DFT results

1. monoclinic hafnium oxide, Hf-site vanadium, charge +2, spin 1/2, about C1 symmetry, nucleus: Hf with 7 O at 2.02 to 2.25 Å, 2.2 Å from the atom with the most spin: r2SCAN on HSE06 geometries (remark: hardly checked against measurements for such a metal; a lower, rearranged state exists; the isotropic part lacks core polarization) Hf-177 isotropic HFCC -13.1 MHz, dipolar ¹⁷⁷Hf hyperfine coupling constant T (A∥ = a_iso + 2T) -0.70 MHz